First-principles data

| Compound | System | Theory | Remark | Result |
|---|---|---|---|---|
| OH-terminated amorphous HfO<sub>2</sub> (6.7 OH nm⁻²) | reaction O-H* + Hf(MeCp)2Me2 → O-Hf(MeCp)Me2* + MeCpH (Hf(MeCp)2Me2 = dimethylbis(methylcyclopentadienyl)hafnium) at a full inhibitor layer of acetylacetone (enol) (bound by Hacac + OH* → C5H7O2* + H2O; 3.3 per nm²), less one molecule per cell,, surface cell area 1.19 nm² | HSE06-D3(BJ)//r²SCAN+rVV10 | not checked against measurements; from a constrained structure, not a true saddle; one patch of a glass that a learned potential made | E<sub>TS</sub> − E(separated reactants) 3.22 eV; activation energy from the adsorbed state 4.02 eV; TS energy on the inhibited surface relative to that on the uninhibited surface, each at its best site 3.39 eV |
| W (110), bare | reaction C2F3O* → CF3* + CO* at a full inhibitor layer of CF3COOH (bound by CF3COOH → C2OF3* + O* + ½ H2; 3.4 per nm²), surface cell area 1.48 nm² | transition-state theory on rev-vdW-DF2//r²SCAN+rVV10 | r2SCAN+rVV10 missed its lab check on layers' densities and losses; the products may lie far above their lowest places; with estimated vibrations | log10(k_−1/s⁻¹) for the reverse step at 250 °C 6.7 |
| bare TiN(100) | inhibitor layer of iodoethane (bound by EtI → C2H5* + I*), 1.78 nm² cell | r²SCAN+rVV10 | this method missed its lab check on layers' densities and losses; its electronic state is in doubt | saturation coverage, until sites run out or further molecules gain over 0.6 eV less than the first 1.7 molecules per nm² |
| Ru(0001), with a quarter layer of O in hcp hollows (2×2) | MoO2Cl2 adsorbed on a full inhibitor layer of aniline (bound by aniline → C6H6N* + ½ H2; 4.0 per nm²), less one molecule per cell,, 1.76 nm² cell | r²SCAN+rVV10 | - | minimum Mo(molecule)–Ru(surface) distance 2.69 Å; minimum Mo(molecule)–O(surface) distance 2.07 Å; Mo height of the precursor above the pristine layer's top heavy atom -3.3 Å; net Bader charge of the adsorbed molecule -0.83 e |